Calculated properties

According to rVV10, CrTe5 in Cmcm, no. 63 has a net magnetization of 0.33 μB per atom. At the SevenNet-0 (machine-learned potential) level, Ru2CoNiSi4 in Cmmm shows a volume per atom of 12.0 Å^3/atom. According to PET-OMat-S (machine-learned potential), Al8Cu4Zr in I4/mmm, no. 139 has an elastic modulus C44 of 41.65 GPa, a ν_H of 0.296, a polycrystalline longitudinal sound velocity of 6.068 km s⁻¹, an aggregate shear-wave velocity V_S of 3.264 km s⁻¹ and a Debye temperature from elastic wave velocities of 441.9 K. According to GGA-PBEsol, CaCo2Sn7 in I4/mmm, no. 139 has a volume per atom of 21.5 Å^3/atom. At the r²SCAN+rVV10 level, AgCu2In2NiZr2 in P-4m2, no. 115 shows a D(E) averaged from about 0.2 eV below to about 0.2 eV above E_F of 0.243 states/eV per atom. At the HSE level, AgAuBr6Rb8 in Immm, no. 71 (in the Cs8AgAuBr6 lattice) shows a calculated band gap of 2.61 eV. According to PBEsol+DMFT, Cu6O8Sn in Fm-3m, no. 225 (external pressure of 6 GPa) has a highest long-lived on-site d-electron moment in the paramagnetic (PM) phase of 0.802 Bohr magnetons and a maximum equal-time d-shell moment of 0.923 Bohr magnetons. At the r²SCAN level, ordered AgTe0.25Se0.25S1.5 in P1, no. 1 shows a volume per atom of 23.0 Å^3/atom.